First-principles data

According to DFT (r2SCAN), the (100) surface of tetragonal Fe3B (I-4, No. 82) has a work function φ of 4.26 eV.

According to DFT (r2SCAN), the (311) surface of Cr3Al2Ge4 (Pmmn) has a work function φ of 4.33 eV.

According to DFT (r2SCAN), the (110) surface of Pt7Ga (Fm-3m, No. 225) has a work function φ of 5.17 eV.

According to DFT (r2SCAN), the (10-10) surface of CoNi3 (P6_3/mmc, No. 194) has a work function φ of 4.80 eV.

According to DFT (r2SCAN), the (001) surface of Y3Se2S (Immm, No. 71) has a work function φ of 2.52 eV.

At the DFT (r2SCAN) level, the (110) surface of W2IrB6 (Cmcm) shows a work function φ of 4.88 eV.

At the r2SCAN+rVV10 level, the (103) surface of ThPa2Te2 (I4/mmm, No. 139) shows a work function φ of 3.79 eV.

At the DFT (r2SCAN) level, the (101) surface of FeCoSi2 (P21) shows a work function φ of 4.99 eV.

According to DFT (r2SCAN), the (110) surface of LaZn10Al (I41/amd) has a work function φ of 3.86 eV.

At the DFT (r2SCAN) level, the (011) surface of PbP (Pmma, No. 51) shows a work function φ of 4.21 eV.

At the r2SCAN+rVV10 level, the (001) surface of Te3Se (C2/m, No. 12) shows a work function φ of 4.92 eV.

According to DFT (r2SCAN), the (10-1) surface of Pt3Si2 (P2_1/m, No. 11) has a work function φ of 5.03 eV.